Calculated properties

| crystal | space group | theory | result |
|---|---|---|---|
| LaScCu2Si2 | P-3m1, No. 164 | r2SCAN | maximum ρλ over the transport axes 45.4 ×10⁻¹⁶ Ω m² |
| La2Au3Ge | Fmmm, No. 69 | r2SCAN | maximum ρλ over the transport axes 27.6 ×10⁻¹⁶ Ω m² |
| HfTiNi4Al2 | P-6m2, No. 187 | r2SCAN | density of states at the Fermi level 0.65 per eV per atom |
| Co5PdPt2 | I4/mmm, No. 139 | r2SCAN | mean Co Bader volume 10.6 Å³; mean Pd Bader volume 14.2 Å³; mean Pt Bader volume 17.3 Å³ |
| RaPtCl5 | C2/c, No. 15 | r2SCAN+rVV10 | volume 25.6 Å^3/atom |
| K2NaNbO4 | I-4, No. 82 | HSE06 | calculated direct band gap 5.80 eV; calculated band gap with SOC 5.67 eV |
| BaPd3Zn2 | P6/mmm, No. 191 | r2SCAN | electric field gradient Vzz at Ba 9.98 ×10²¹ V/m²; quadrupole asymmetry parameter for barium 0.00; magnitude of the Ba quadrupole coupling constant 56.9 MHz; position of the highest-frequency peak in the barium NQR spectrum 28.5 MHz; electric field gradient Vzz at Pd -10.9 ×10²¹ V/m²; quadrupole asymmetry parameter for palladium 0.11 |
| EuGa2Te4 | Cccm, No. 66 | r2SCAN+rVV10 | mean Bader effective charge QB of Eu 1.46 e; mean Bader effective charge QB of Ga 0.69 e; mean Bader effective charge QB of Te -0.71 e |
| LaCo2Ru | R-3m, No. 166 | r2SCAN | per-atom electron population of the occupied La(5d) states 2.2; centroid of the occupied La 5d PDOS (EF = 0) -2.33 eV; per-atom electron population of the occupied La(4f) states 0.2; centroid of the occupied La 4f PDOS (EF = 0) -1.69 eV; per-atom electron population of the occupied Co(3d) states 7.7; centroid of the occupied Co 3d PDOS (EF = 0) -2.48 eV |
| CaMo13P9 | P-6m2 | r2SCAN | Drude plasma energy ħΩ_p 2.25 eV; root mean square (RMS) electron velocity on the Fermi surface 2.25 ×10⁵ m/s; ρ0 × λ 26.0 ×10⁻¹⁶ Ω m²; ωp,min 1.88 eV; largest principal plasma frequency 2.84 eV; product of resistivity and electron mean free path along the most favourable axis 16.9 ×10⁻¹⁶ Ω m² |
| HfFe4Ir | F-43m, No. 216 | r2SCAN | ε2 at 0.5 eV excluding the intraband (Drude) term 51; ε2 at 0.75 eV excluding the intraband (Drude) term 59; ε2 at 1 eV excluding the intraband (Drude) term 48; ε2 at 1.25 eV excluding the intraband (Drude) term 32; ε2 at 1.5 eV excluding the intraband (Drude) term 36; ε2 at 2 eV excluding the intraband (Drude) term 28 |
| Zr4V3WFe4 | Amm2, No. 38 | r2SCAN | maximum ρλ over the transport axes 104 ×10⁻¹⁶ Ω m² |
| Ca2Cu3Ga4Si | P-4m2, No. 115 | r2SCAN | maximum ρλ over the transport axes 20.7 ×10⁻¹⁶ Ω m² |
| Nb2PtSe2S4 | C2/m | r2SCAN+rVV10 | Drude plasma energy ħΩ_p 2.40 eV; root mean square (RMS) electron velocity on the Fermi surface 5.90 ×10⁵ m/s; ρ0 × λ 52.8 ×10⁻¹⁶ Ω m²; ωp,min 0.35 eV; largest principal plasma frequency 4.03 eV; product of resistivity and electron mean free path along the most favourable axis 19.1 ×10⁻¹⁶ Ω m² |
| N2O3 | P212121 | r2SCAN+rVV10 | per-atom electron population of the occupied N(2p) states 2.4; occupied N 2p band center relative to the valence band maximum -7.25 eV; per-atom electron population of the occupied O(2p) states 4.1; occupied O 2p band center relative to the valence band maximum -5.25 eV |
| HgZnTe2 | P-4m2 | r2SCAN+rVV10 | bulk modulus B 48 GPa |